Simulation summary

Na + Ta system (two neutral atoms in free space), lowest electronic state found, relative to the separate atoms
functional: scalar-relativistic r2SCAN
remark: not checked against measurements
interatomic potential energy U(r) at r = 0.25 Å: 7661.5 eV
interatomic potential energy U(r) at r = 0.3 Å: 4896.4 eV
interatomic potential energy U(r) at r = 0.35 Å: 3246.4 eV
interatomic potential energy U(r) at r = 0.4 Å: 2243.9 eV
interatomic potential energy U(r) at r = 0.45 Å: 1601.1 eV
interatomic potential energy U(r) at r = 0.5 Å: 1164.3 eV

an isolated pair of neutral Ca and Sr atoms, lowest electronic state found, relative to the separate atoms
functional: scalar-relativistic Hartree-Fock
remark: not checked against measurements
interatomic potential energy U(r) at r = 0.25 Å: 8228.9 eV
interatomic potential energy U(r) at r = 0.3 Å: 5405.4 eV
interatomic potential energy U(r) at r = 0.35 Å: 3772.7 eV
interatomic potential energy U(r) at r = 0.4 Å: 2645.9 eV
interatomic potential energy U(r) at r = 0.45 Å: 1873.8 eV
interatomic potential energy U(r) at r = 0.5 Å: 1371.0 eV

Ti + Re system (two neutral atoms in free space), lowest electronic state found, relative to the separate atoms
functional: scalar-relativistic CCSD(T)
remark: not checked against measurements; lacks spin-orbit coupling, which matters here; less sure, as one determinant describes the pair poorly
interatomic potential energy U(r) at r = 1.8 Å: -2.107 eV
interatomic potential energy U(r) at r = 2 Å: -2.183 eV

B + N system (two neutral atoms in free space), lowest electronic state found, relative to the separate atoms
functional: scalar-relativistic MP2
remark: not checked against measurements; less sure, as one determinant describes the pair poorly
interatomic potential energy U(r) at r = 0.15 Å: 1517.0 eV
interatomic potential energy U(r) at r = 1.1 Å: -2.615 eV